According to PET-OMat-S (machine-learned potential), Fe3CoNi12 (space group P4/mmm) has a K0 of 166 GPa.
According to r2SCAN+D3(BJ), CSe₂ (carbon diselenide) (space group P4₂/mnm, #136) has a K0 of 5 GPa.
According to MACE-MPA-0 (machine-learned potential), Ni₆IrCo (space group P4/mmm, #123) has a K0 of 235 GPa.
At the PET-OMat-S (machine-learned potential) level, Hf₂Mn (space group I4/mmm, #139) (on the lattice of Ta2Mn) shows a K0 of 196 GPa.